Computed values

compound; symmetry; case; functional; remark; result
Lu-substituted, oxygen-deficient TiO2 (α-PbO2 type, 2 Ti replaced and 1 O removed per 12 f.u.); -; most stable arrangement identified, P1 cell fully relaxed at 0 GPa; r2SCAN+rVV10; "not checked against measurements; the α-PbO2-type cell is partly reconstructed; the α-PbO2-type cell's phonons weren't tested"; "smallest lattice constant 4.631 Å; second-longest lattice constant 4.999 Å; length of the longest unit-cell vector 5.542 Å; unit-cell volume per formula unit (V/Z) 32.04 Å3; largest atomic shift from an ideal position 0.58 Å"
non-crystalline Si3N4 with 4.3 surface NH2 and 4.3 surface NH per square nanometer; -; "reaction [C2F3O2]* + HfCp(NMe2)3 → NMe2* + [C2F3O2]Hf(C5H5)(NMe2)2 (HfCp(NMe2)3 = (cyclopentadienyl)tris(dimethylamido)hafnium) at a full inhibitor layer of CF3COOH (bound by CF3COOH + NH2* → C2O2F3* + NH3; 3.4 per nm²), 1.16 nm² periodic slab model"; r2SCAN+rVV10; "one patch of a glass that a learned potential made; the slab has a lower form"; "Bader net atomic charge of the reacting Si at the saddle point 3.05 e; Bader net atomic charge of the reacting O at the saddle point -1.38 e; Bader net atomic charge of the reacting Hf at the saddle point 2.35 e; Bader net atomic charge of the reacting N at the saddle point -1.19 e"
parallel bilayer of boron phosphide on MoS2 in AbA Bc stacking; -; bottom-up stacking notation, uppercase anions, strained into a commensurate 1×1 cell; rev-vdW-DF2 with spin-orbit coupling; not checked against measurements; "valence band edge E_v(K) relative to the vacuum above the top surface -5.297 eV; VBM weight on layer 1 from the bottom 3 %; VBM weight on layer 2 from the bottom 97 %; energy of the conduction band bottom at K with the top-side vacuum level set to zero -4.473 eV; projected weight of the lowest-energy conduction band state on layer 1 from the bottom 12 %; projected weight of the lowest-energy conduction band state on layer 2 from the bottom 88 %"
methylated a-SiO2 slab modeling SiOCH, bearing 2.8 Si-CH3 groups and 1.4 OH groups per nm²; -; inhibitor layer of trichloro(propyl)silane (bound by Si(nPr)Cl3 + H* → SiC3H7Cl2* + HCl), 1.45 nm² periodic slab model; HSE06-D3(BJ)//r2SCAN+rVV10; "r2SCAN+rVV10 missed its lab check on layers' densities and losses; another form might fill its gaps; one patch of a glass that a learned potential made; the slab may have a lower form; this layer may not form"; saturation packing density, limited by available sites or by a loss of over 0.6 eV in energy gain relative to the first molecule 0.7 molecules per nm²
the gas-phase dissociative electron attachment e⁻ + CHCl2I → CHClI + Cl⁻; -; -; ωB97M-V//ωB97X-D3(BJ); not checked against measurements; thermodynamic energy threshold E_thr at 0 K -0.43 eV
Cl on O's site in amorphous In-Zn oxide (In:Zn = 5:1); -; at an O site originally bonded to In at 2.04 Å, In at 2.07 Å, In at 2.11 Å; HSE06; "a learned potential made the glass; not checked against measurements; one site in one model"; "reaction energy E_r for occupying the vacant O site from ½Cl2 (charge state going from 0 to +1, electron chemical potential at the CBM, negative if downhill) -1.91 eV; reaction energy E_r for occupying the vacant O site from ½Cl2 (charge state going from +2 to +1, electron chemical potential at the CBM, negative if downhill) -1.73 eV"
initially bare cubic TaN(100), after replacing 2.6 N per nm² by O; -; in-plane supercell area: 0.77 nm2; rev-vdW-DF2//r2SCAN+rVV10; "a rebuilt layer, which a real surface needn't reach; r2SCAN+rVV10's magnetism here may be an artefact; the starting surface has a lower form"; "work function Φ 5.03 eV; Φ(modified) − Φ(unmodified) 1.52 eV"
Pt2Te3; R-3m; r2SCAN-optimized geometry; PBEsol; without dispersion, so weakly bound layers or chains may lie too far apart; "specific Sharvin conductance, (0001) plane 0.179 ×10¹⁵ S/m²; specific Sharvin conductance, (10-10) plane 0.312 ×10¹⁵ S/m²; specific Sharvin conductance, (11-20) plane 0.309 ×10¹⁵ S/m²; specific Sharvin conductance, (10-11) plane 0.313 ×10¹⁵ S/m²"
rutile TiO2 with 1 Mg for Ti and 1 interstitial Mg in 16 formula units; -; lowest arrangement found, stress-free, space group Cm, the ideal rutile cell's axes a ≤ b; r2SCAN+rVV10; "not checked against measurements; the rutile cell can't hold a distortion that may lower it; undoped rutile TiO2 comes out much too soft; includes local shifts around the defects"; "mean polar off-centring of titanium along the a axis 0.003 Å; average polar displacement of Ti along b 0.014 Å; polar displacement parallel to c averaged over titanium sites 0.000 Å; ionic polarization calculated from formal charges 2.3 μC/cm2"
gas-phase reaction Sc(tBu)Cl2 → ScCl2 + tBu; -; -; ωB97M(2)//PBE0-D3(BJ); not checked against measurements; bond strength as the dissociation enthalpy at T = 298 K 255.0 kJ mol⁻¹
gas-phase dissociative ionization e⁻ + W(SiMe3)F5 → W(SiMe3)F4 + F⁺ + 2 e⁻; -; -; B2GP-PLYP-D3(BJ)//ωB97X-D3(BJ); not checked against measurements; thermodynamic energy threshold E_thr at 0 K 21.65 eV
the reaction RuF4* → RuF3* + F* on Al-terminated RuAl(100) precovered with 11.2 F per nm²; -; 1.07 nm² cell; r2SCAN+rVV10//rev-vdW-DF2; "this method puts whole depositions too far uphill; the surface itself rearranges; the layer rearranges into a higher form than its reference, and a lower one may exist"; reaction energy E_rxn, non-interacting separate adsorbates 0.90 eV
a-InGaZnO4 (cooling rate 270 K/ps); -; O atom (bonded to 1 In, 1 Ga and 1 Zn at 1.83 to 2.18 Å), pristine, quenched model 3; r2SCAN with semicore states; "such values missed their lab check; a learned potential made the glass"; ¹⁷O QCC (C_Q) -4.37 MHz
polar orthorhombic (Pca21) ZrO2 with Gd on 6.25% of the cation sites and compensating vacancies on 1.56% of the O sites; -; (001) film at 0% biaxial strain, one quasi-random Zr30Gd2O63 cell; PBEsol; not checked against measurements; "a-axis lattice parameter 5.262 Å; unit-cell edge b 5.077 Å; unit-cell parameter c 5.112 Å"
BaSnO3 perovskite; -; (001) film at +3% biaxial strain, space group Fmmm, pseudocubic axes a ≤ b, single domain at 0 K and fixed strain; r2SCAN+rVV10 with PBEsol's Born charges and ε∞; "not checked against measurements; its symmetry isn't settled"; "directionally averaged static relative permittivity ε_r 23.8; out-of-plane static κ 17.1; static dielectric constant ε_0 in the a direction 27.1; b-axis static k value 27.1; c-axis static dielectric constant 17.1"
second intermediate in the aqueous cleavage of the Si-N bond of Si(NH2)3-NHSi(NH2)3 (a cluster model of silicon nitride) by HF with H3O⁺; -; "3 further explicit waters, etchant at 1 mol/L, its parts already together, associative path; at this point: adduct"; ωB97M-V/SMD//B3LYP-D4; -; "Wiberg bond order between the central Si and the leaving N 0.78; IAO partial charge of the central Si 1.80 e; charge of the departing N atom in the intrinsic atomic orbital basis -1.19 e; Si–F Wiberg index for the newly created bond 0.57"
gas-phase dissociation CH2=CHCN⁻ → CH2CCN + H⁻; -; parent molecule: acrylonitrile; ωB97M-V//ωB97X-D3(BJ); "not checked against measurements; more diffuse functions might bind the anion more; the ion is at best metastable; a dipole-bound anion wouldn't show in this basis"; dissociation energy (T = 0 K) 3.70 eV
Mo; Im-3m; under a constant hydrostatic pressure of 4 GPa, in tension along [100], other stresses relaxed, stress and strain counted from the hydrostatic state; PBEsol; -; "true stress in tension at 1% strain 4.19 GPa; true stress in tension at 2.5% strain 10.0 GPa; true stress in tension at 5% strain 18.3 GPa; true stress in tension at 7.5% strain 24.9 GPa; true stress in tension at 10% strain 29.4 GPa; true stress in tension at 11.2% strain 30.7 GPa"
bare Ru(0001); -; "reaction Ru(EtCp)(dmpd) → C14H19Ru* + H* (by C-H scission; Ru(EtCp)(dmpd) = (2,4-dimethylpentadienyl)(ethylcyclopentadienyl)ruthenium) at a full inhibitor layer of 3-hexyne (bound by hexyne → C6H9* + ½ H2; 3.2 per nm²), 1.57 nm² cell"; r2SCAN+rVV10; "not checked against measurements; a product has no bond to the surface, and might desorb"; energy of the adsorbed products relative to the separated reactants 0.57 eV
4H-carborundum; P63mc; Nb substitutional on Si, Wyckoff 2a site, 4-fold coordinated by C, mean neighbour distance 1.88 Å; DD-RSH-CAM; -; "d_min(Nb–C), q = +1 2.01 Å; off-center distance of the Nb dopant, charge state +1 0.05 Å; d_min(Nb–C), q = 0 2.03 Å; off-center distance of the Nb dopant, charge state 0 0.16 Å; d_min(Nb–C), q = -1 2.07 Å; off-center distance of the Nb dopant, charge state -1 0.27 Å"
amorphous oxide of Ga and Zn in the atomic ratio 1:2; -; "Zn atom (neighbours O at 2.00, 2.01, 2.01 and 2.02 Å; nearest metal Zn at 3.09 Å; 4.97 Å from the defect) at an O vacancy (charge +1; the missing O was bonded to 1 Ga and 3 Zn; nearest metals Ga at 1.7 Å, Zn at 1.8 Å, Zn at 2.6 Å, Zn at 2.6 Å and Zn at 3.5 Å)"; r2SCAN; "not checked against measurements; a learned potential made the glass; the isotropic part lacks core polarization; this form is never the stable one in HSE06"; "isotropic ⁶⁷Zn hyperfine coupling constant 12.5 MHz; principal value of A(⁶⁷Zn) with the smallest magnitude 11.6 MHz; intermediate-magnitude ⁶⁷Zn A-tensor principal component 11.9 MHz; ⁶⁷Zn hyperfine tensor eigenvalue of greatest magnitude 14.0 MHz"
amorphous La2Si2O7; -; reaction La-O + HF → La-F + H-O of one molecule with one La-O bond, at one 2.46 Å bond picked as typical, with the attacked La bonded to 6 O, and the leaving O to 1 Si and 2 La at angles of 120° and 132° to the bond; r2SCAN on r2SCAN+rVV10 geometries; "the same calculation in r2SCAN+rVV10 missed its lab check on reaction energies; a learned potential made the glass; other bonds change too; the search is unsure in glasses with a metal; the molecule falls apart with no barrier"; E(product) − E(empty glass) − E(free molecule) -0.40 eV
hydrolytic scission, facilitated by aqueous H3PO4, of the silicon–nitrogen bond in SiH(NH2)2-NHSiH3 (a cluster representing hydrogen-rich nitride or polysilazane); -; 1 M etchant, 3 more waters treated explicitly, associative channel; ωB97M-V/SMD//B3LYP-D4; "this method missed its lab check; the change with temperature is unreliable; probably overstates the barrier, as another protonated group would leave first; ωB97M-V's Si-N barriers are far below those from measured etch rates"; "overall free-energy barrier ΔG‡ (80 °C, largest climb from the reactants or any earlier minimum, even an off-pathway one) 69.6 kJ mol⁻¹; log10(k_Eyring/s⁻¹) per bond at 80 °C with 1 mol/L etchant 2.6; overall free-energy barrier ΔG‡ (160 °C, largest climb from the reactants or any earlier minimum, even an off-pathway one) 70.9 kJ mol⁻¹; log10(k_Eyring/s⁻¹) per bond at 160 °C with 1 mol/L etchant 4.4"
the reaction SiClI2* → SiI2* + Cl* on Si-terminated NbSi2(10-12); -; -; r2SCAN+rVV10//rev-vdW-DF2; "not checked against measurements; the surface itself rearranges"; reaction energy E_rxn, non-interacting separate adsorbates -0.70 eV
Pb-substituted polar orthorhombic ZrO2 with Pb on 9.38% of cation sites and 4.69% of the O sites vacant to compensate it; -; zero stress, one Zr29Pb3O61 special quasirandom structure (SQS); r2SCAN+rVV10; -; "volume per cation 34.57 Å3; mean polar shift of the anions from ideal fluorite positions 0.276 Å"
bare Ir(111); -; "Si atom (in C3H9Si; bonded to 3 C, and to Ir of the surface) of reacted SiHMe3 (split into C3H9Si (on Ir) and H (on Ir)), coverage 0.98 per nm²"; r2SCAN ΔSCF on r2SCAN+rVV10 geometries; "its lab check passed, but had no case like this; other products may be lower"; Si 2p3/2 core-level binding energy relative to E_F (calibrated against one experimental peak) 98.97 eV
OH⁻ formation from gaseous Hf(OH)2 by electron-induced ion-pair dissociation, leaving Hf(OH)⁺; -; -; PBE0-D3(BJ)//ωB97X-D3(BJ); not checked against measurements; thermodynamic energy threshold E_thr at 0 K 10.31 eV
non-crystalline HfO2 with 6.7 surface OH groups per square nanometer; -; "reaction O-H* + HfCp(NMe2)3 → O-Hf(C5H5)(NMe2)2* + HNMe2 (HfCp(NMe2)3 = (cyclopentadienyl)tris(dimethylamido)hafnium) at a full inhibitor layer of methanethiol (bound by MeSH + OH* → CH3S* + H2O; 3.3 per nm²), less one molecule per cell,, 10 Pa gas pressure, 1.19 nm² cell"; transition-state theory on HSE06-D3(BJ)//r2SCAN+rVV10; "not checked against measurements; a spectator ligand has slipped on or left its metal; one patch of a glass that a learned potential made; with estimated vibrations"; "lg(r_net / s⁻¹) per site, competing pathways excluded, T = 150 °C 3.7; lg(r_net / s⁻¹) per site, competing pathways excluded, T = 250 °C 3.4; lg(r_net / s⁻¹) per site, competing pathways excluded, T = 350 °C 2.2"
amorphous In-Ga oxide (In:Ga = 1:1); -; "In atom (neighbours O at 2.03, 2.12, 2.13, 2.23 and 2.29 Å; nearest metal Ga at 3.09 Å; 2.73 Å from the defect) at interstitial H (charge +1; as a hydroxyl; nearest metals Ga at 2.4 Å, In at 2.7 Å, In at 2.8 Å, Ga at 3.1 Å and Ga at 3.3 Å)"; LAK on r2SCAN geometries; "such values missed their lab check, which had only other elements; a learned potential made the glass"; "C_Q (e²qQ/h) of ¹¹⁵In -153 MHz; quadrupolar asymmetry 0.60"
H-terminated Si(100)-(2×1) (initially one H per dimer atom) with 1.7 H atoms per nm² replaced by F; -; recoil ejection of SiF from the surface, SiF group with 3 Si–Si bonds to the solid and its Si at 1.51 Å below the outermost atom, launched as a whole along the outward normal, 1.18 nm² surface cell, T = 0 K; r2SCAN; -; "mean length of its Si-Si bonds to the surface (before the kick) 2.37 Å; Si-F bond length within the group (before the kick) 1.62 Å; net charge of the group from Bader analysis before the impulse -0.09 e"
bulk crystalline CoCl2; R-3m; etch reaction CoCl2(s) + NH3(g) → CoCl2(NH3)(g); rev-vdW-DF2//r2SCAN+rVV10; only r2SCAN+rVV10 has a lab check's verdict; overall reaction energy per removed atom 0.75 eV
reaction AlCpCl* → AlCl* + (Cp)* on Al/Ir-terminated IrAl(110); -; -; rev-vdW-DF2; -; "r(Al···C) of the scissile bond in the transition structure 2.57 Å; imaginary frequency of the transition state (magnitude, rigid slab) 167 cm-1; net charge on the adsorbate at the saddle point (Bader partitioning) 0.66 e; ZPVE correction to the forward barrier height -0.02 eV"